Computed values

We ran DFT (LDA) on NbRu$_{3}$ [#194] and found that its DOS near E$_{F}$ (about ±0.2 eV) is 1.327 states/eV per atom. We ran r2SCAN+SOC on YHfN [#187] and found that its DOS near E$_{F}$ (about ±0.2 eV) is 0.412 states/eV per atom. When CuHg2GaTe4 [I-4] is calculated with PET-OMat-S (machine-learned potential), the volume is 32.2 Å³ per atom. When BaHAt [P4/nmm] is calculated with DFT-r2SCAN, the volume is 31.0 Å³ per atom.